Within GGA-PBEsol, body-centered cubic molybdenum (P = 2.5 GPa) is found to have a lattice constant a of 3.118 Å, a density of 10.51 g/cm³, a mean distance to the nearest neighbour of 2.700 Å, a shortest distance from Mo to its first shell of neighbours of 2.700 Å, a longest distance from Mo to its first shell of neighbours of 2.700 Å and a change in volume of -0.866 %. As measured, Mo (Im-3m) at ambient pressure has a density of 10240 kg/m³, or 10.24 g/cm³. As measured, Mo (bcc, Im-3m) at ambient pressure has a = 3.147 Å (298 K).